DFT results

Q: What does DFT (r2SCAN) give for the Na<sub>Mg</sub>-F<sub>O</sub> complex in periclase (MgO) (charge 0) (remark: such values missed their lab check, which had only other elements)?
A: The initial-state Mg 2p core-level binding-energy shift relative to the perfect crystal, averaged over 4 atoms 2.4 Å from the defect center is 0.34 eV and the Mg 2p E<sub>B</sub>(defective) − E<sub>B</sub>(pristine) in the initial-state picture for an atom 3.2 Å from the defect centre is 0.34 eV.